At the r2SCAN+rVV10 level, the band of the torsion of CH3 bonded to C (mixed with the skeletal bend at Ga bonded to two C and two O; one mode per cell) at the reacting site after the step O-H* + GaEt3 → O-GaEt2* + C2H6 on hydroxylated monoclinic HfO2(-111) slab carrying 2.3 bridging and 2.3 terminal OH groups per square nanometer (simulation cell of 1.3 nm²) (remark: such values missed their lab check in r2SCAN+rVV10; the product may have lower forms) shows a harmonic vibrational frequency of 313 cm-1. At the DFT-PBEsol level, the band of the S-H stretch of weakly hydrogen-bonded SH2 bonded to Zn (the lower in wavenumber of 2 such; one mode per cell) at the reacting site before the step S-H* + MoO2Cl2 → S-MoO2Cl* + HCl on zinc-blende ZnS(110), with one H2S for each top Zn, a third of them split into SH and H (1.2 nm² cell) shows a harmonic vibrational frequency of 2158 cm-1. At the r2SCAN+rVV10 level, the band of the symmetric C-H stretch of CH3 bonded to Ga (one mode per cell) at the reacting site after the step O-GaMe2* + H2O → O-GaMe(OH)* + CH4 (earlier: GaMe3 binds at O-H and loses Me as CH4) on amorphous InGaZnO4 with a surface OH density of 6.9 nm⁻² (simulation cell of 1.2 nm²) (remark: such values missed their lab check in r2SCAN+rVV10; one small patch, and a learned potential made the glass; the product may have lower forms) shows a harmonic vibrational frequency of 3035 cm-1, a 0→1 transition wavenumber (Morse oscillator estimate) of 2908 cm-1 and a harmonic vibrational frequency upon H-to-D isotopic substitution of 2176 cm-1. According to r2SCAN+rVV10, a gain peak (mostly the Si-O stretch of O bonded to Al and Si) in the infrared difference spectrum (after less before, reacting groups only, field normal to the surface, 20 cm-1 line width) of the step Al-O-H* + HfCl4 → Al-O-HfCl3* + HCl (earlier: AlMe3 monomer binds at O-H and loses Me as CH4, then H2O replaces the grafted group's Me with OH, releasing CH4 (twice)) on (101) surface of α-cristobalite SiO2 with 4.9 Q³ silanols/nm² (simulation cell of 1.6 nm²) (remark: such values missed their lab check in r2SCAN+rVV10; the product may have lower forms) has a harmonic vibrational frequency of 1128 cm-1. At the DFT-r2SCAN level, a Be(Ga)-Si(Ga) pair in monoclinic gallium(III) oxide (charge 0, at a 4-fold site of Ga, C1 symmetry, local vibrational mode: the 2nd highest of 4) (remark: its lab check passed, but had no case like this) shows a harmonic frequency of 875 cm-1, a harmonic vibrational frequency with silicon-30 substituted for the defect's silicon-28 atom of 865 cm-1 and a harmonic frequency ω with an O atom 1.65 Å away from the defect's Si labeled as ¹⁸O instead of ¹⁶O of 860 cm-1. At the r2SCAN+rVV10 level, the band of the torsion of CH3 bonded to three Ru (2 modes per cell) at the reacting site before the step AlMe2* → AlMe* + Me* (earlier: AlMe3 monomer dissociates at its bond to Me) on uncovered (0001) face of ruthenium (simulation cell of 1.0 nm²) (remark: such values missed their lab check in r2SCAN+rVV10; one Me had left the Al atom beforehand, which the equation doesn't show; other bonds also changed, which the equation doesn't show) shows an ω_harm (intensity-weighted mean) of 479 cm-1 and a harmonic vibrational frequency upon H-to-D isotopic substitution of 340 cm-1. According to r2SCAN+rVV10, a loss peak (mostly the symmetric N-H stretch of NH2 bonded to Si) in the infrared difference spectrum (after less before, reacting groups only, field normal to the surface, 20 cm-1 line width) of the step N-H* + HfCl4 → N-HfCl3* + HCl on amorphous Si3N4 with 4.3 NH2 and 4.3 NH per nm² (1.2 nm² cell) (remark: such values missed their lab check in r2SCAN+rVV10; one small patch, and a learned potential made the glass; the product may have lower forms) has a harmonic vibrational frequency of 3471 cm-1. According to RPBE at r2SCAN's lattice, interstitial N next to interstitial N in wurtzite GaN [P63mc] (charge +1, C1 symmetry, local vibrational mode: the 3rd highest of 7, shared by the defect's N and N) has a harmonic frequency of 1075 cm-1.